Simulation summary

Crystal & Space group & Case & Method & Remark & Work function [eV] \\
\hline
Hf2Ge & I4/mcm & (101) surface, 8.2 Å film & MS-B86bl & - & 3.43 \\
Pt2Ni3Al5(101) slab & #123 & film thickness 11.6 Å & DFT-HSE06 & - & 4.32 \\
CsAgS3(100) slab & #15 & film thickness 11.2 Å & DFT-PBEsol & - & 4.85 \\
Zr5Mo(101) slab & #123 & film thickness 12.7 Å & DFT (LDA) & doubtful: the cells may differ in a second way, such as a distortion that only some of them made, so their differences needn't come from the stated change & 3.58 \\
Zr3Ti2TaN6 & C2/m & (010) surface, 9.4 Å film & DFT-r2SCAN & - & 2.66 \\
Fe3B(010) slab & #62 & film thickness 16.3 Å & DFT-PBEsol & - & 4.01 \\
Sc6Ag5Sn(001) slab & #71 & film thickness 14.4 Å & DFT-HSE06 & - & 3.72 \\
Y3IrPd2Al3 & P-62m & (10-10) surface, 12.1 Å film & HISS & - & 3.04 \\
TiMn2Ga5(100) slab & #139 & film thickness 9.5 Å & DFT-PBEsol & - & 4.49 \\
ScInAl & P-6m2 & (11-20) surface, 7.0 Å film & DFT-PBEsol & - & 4.21 \\
ZrAuIn & - & film, in (10-10) orientation,, ≈12-Å-thick layer with the outermost Au substituted by Pd, indices in the ordered crystal's lattice basis & DFT-HSE06 & - & 3.74 \\
Ru2CoCu & P-6m2 & (11-20) surface, 3.9 Å film & DFT-PBEsol & - & 4.43 \\
HfZr2N(11-20) slab & #166 & film thickness 6.4 Å & DFT-PBEsol & - & 3.15 \\
Ta2WC3 & I4/mmm & (001) surface, 13.2 Å film & r2SCAN+rVV10 & - & 3.89 \\
Pt7Ni2 & - & film, in (11-20) orientation,, thickness ≈ 7 Å, indexed as {211} in the underlying cubic cell, Ir substituted for the outermost Pt & DFT-HSE06 & doubtful & 5.31 \\
Ge3Te4(110) slab & #12 & film thickness 11.4 Å & r2SCAN+SOC & - & 4.86 \\